Simulation summary

An In atom (bonded to 6 O; 3.51 Å from the defect) at an O vacancy holding one H (charge -1; as H on metal; the missing O was bonded to 2 Ga and 2 Zn; nearest metals Zn at 1.3 Å, Zn at 1.6 Å, Ga at 2.3 Å, In at 2.8 Å and Ga at 3.2 Å) in InGaZnO<sub>4</sub> quenched into the amorphous state at 3 K ps⁻¹ was studied in LAK on r²SCAN geometries (remark: such values missed their lab check, which had only other elements; a learned potential made the glass; it may ionize in a larger cell; metals trap two of the electrons, and in HSE06 such forms are almost never as stable as charge +1), where its quadrupole coupling C_Q of ¹¹⁵In equals -223 MHz. The band of the Si-H stretch of SiH bonded to two Cl and Si (one mode per cell) at the reacting site after the step SiH2Cl2(g) → SiHCl2* + H* (at the two atoms of one dimer (bare Si and bare Si)) on clean Si0.75Ge0.25(001)-2×1 (supercell cross-section 2.4 nm²) was studied in PBEsol (remark: the product may have lower forms), where its harmonic wavenumber equals 2142 cm-1. The band of the symmetric Ge-H stretch of GeH3 bonded to Si (2 modes per cell) at the reacting site after the step Ge2H6(g) → GeH3* + GeH3* (at the two atoms of one dimer (bare Si and bare Si)) on Si<sub>0.25</sub>Ge<sub>0.75</sub>(001) slab with 2×1 reconstruction and H passivation of the remaining surface sites (supercell cross-section 2.5 nm²) was studied in rev-vdW-DF2 (remark: the product may have lower forms), where its harmonic wavenumber (intensity-weighted mean) equals 2037 cm-1. a free pair of neutral magnesium and chromium atoms (lowest state found, head-on (180° c.m. scattering), c.m. energies) was studied in scalar-relativistic MP2 (remark: not checked against measurements), where its distance of closest approach (at 1000 eV) equals 0.4222 Å and its distance of closest approach (at 3000 eV) equals 0.2726 Å. Within CCSD(T)//PBE0-D3(BJ), the gas-phase reaction ZrCl3(OSiH3) → ZrCl2(OSiH3) + Cl (remark: not checked against measurements) is found to have a bond dissociation enthalpy at 298 K of 478.8 kJ/mol. Within r²SCAN+rVV10, C<sub>2</sub>H<sub>2</sub> on the 0.25 ML fcc-O (2×2) precovered Ir(111) surface (intact molecule, surface coverage 0.98 nm^-2) (remark: a bond of the surface opens) is found to have a deformation energy of the surface of 2.54 eV, a deformation energy of the adsorbate of 3.72 eV, an interaction energy of the deformed adsorbate and surface of -9.37 eV, a nonlocal dispersion term of the adsorption energy of -0.27 eV, a zero-point energy change on adsorption of 0.16 eV and a highest harmonic wavenumber of the adsorbate of 3089 cm-1. Within rev-vdW-DF2, the carbon-depositing step CHCC* → CHC* + C* on mixed aluminum/scandium-terminated Al<sub>3</sub>Sc(111) (remark: this method missed its lab check; a much lower path may exist) is found to have an activation barrier from the adsorbed reactant of 1.24 eV. nitrogen incorporated in place of oxygen in an amorphous oxide of In, Ga and Zn in the atomic ratio 5:1:3 (on O site, pre-defect bond distances to Ga/Zn/Zn = 1.85/1.94/1.95 Å) was studied in HSE06 (relaxed in HSE06) (remark: a learned potential made the glass; not checked against measurements, and a related check on crystals missed; one site in one model), where its reaction energy of filling the O vacancy (negative if favourable) (from ½N2, charge 0 when empty and -1 when filled, Fermi level at the conduction band minimum) equals -0.41 eV and its reaction energy of filling the O vacancy (negative if favourable) (from ½N2, charge +2 when empty and -1 when filled, Fermi level at the conduction band minimum) equals -0.23 eV. the gas-phase dissociative electron attachment e⁻ + Cu(dmap) → Cu⁻ + dmap (dmap: 1-dimethylamino-2-propoxo) was studied in PBE0-D3(BJ)//ωB97X-D3(BJ) (remark: not checked against measurements), where its thermochemical threshold energy at 0 K equals 1.69 eV. Within optB88-vdW//r²SCAN+rVV10, the reaction [C6H5S]* + HfCp(NMe2)3 → NMe2* + [C6H5S]Hf(C5H5)(NMe2)2 (HfCp(NMe2)3 = (cyclopentadienyl)tris(dimethylamido)hafnium) at a full inhibitor layer of benzenethiol (bound by PhSH → C6H5S* + ½ H2; 5.4 per nm²), less one molecule per cell, on bare Cu(111) (1.48 nm² cell) (remark: not checked against measurements; a surface atom is drawn up, over an unknown barrier) is found to have a reaction energy (from the separated reactants to the adsorbed products) of 1.00 eV. YNiAl<sub>4</sub> (#63) (r2SCAN cell and atomic positions, with b > c > a) was studied in LAK, where its ballistic conductance per area (across the (111) plane) equals 0.525 ×10¹⁵ S/m². the 180° domain wall on the (31-40) plane in wurtzite AlP (kinked IDB*, kink spacing 3½ cells, migrating by kink motion, -3% biaxial strain perpendicular to the polar axis) was studied in PBEsol (remark: not checked against measurements), where its wall energy equals 268.3 mJ/m², its barrier for the whole wall to move one step equals 133.0 mJ/m² and its change in polarization across the wall equals 197.8 μC/cm². Within harmonic transition-state theory on RPBE//rev-vdW-DF2, c-[CCHCHCHCHCH]* + O* → c-[CCCHCHCHCH]* + OH* on Rh(111) is found to have a log10 of the forward rate constant in s⁻¹ (200 °C, per site at unit coverages) of -2.2, a log10 of the forward rate constant in s⁻¹ (300 °C, per site at unit coverages) of 0.5, a log10 of the forward rate constant in s⁻¹ (400 °C, per site at unit coverages) of 2.4 and a log10 of the backward rate constant in s⁻¹ (300 °C, per site at unit coverages) of 0.6. Within ωB97M-V//ωB97X-D3(BJ), the gas-phase dissociation ZnMe(tBu)⁺ → Zn(tBu)⁺ + CH3 (remark: not checked against measurements) is found to have a dissociation energy at 0 K of 1.84 eV. the aqueous cleavage of the B-F bond of [B(OH)F2-F]⁻ by acid hydrolysis with H3O⁺ (3 further explicit waters, etchant at 1 mol/L, dissociative path) was studied in ωB97M-V/SMD//B3LYP-D4 (remark: this method missed its lab check; no saddle was found, so a constrained structure stands in for it), where its electronic energy of the second transition state relative to the separated reactants (B-O forms) equals 20.0 kJ/mol. an O vacancy in amorphous Ga2O3 (180-atom sample no. 6) was studied in HSE06 + transition-state theory with r²SCAN prefactors (remark: a learned potential made the glass; not checked against measurements; corrected for the glass's own relaxation), where its activation energy of the defect's diffusivity (charge +2, 100 to 400 °C) equals 1.67 eV and its log10 of the diffusivity's Arrhenius prefactor in cm²/s (charge +2, 100 to 400 °C) equals -1.7.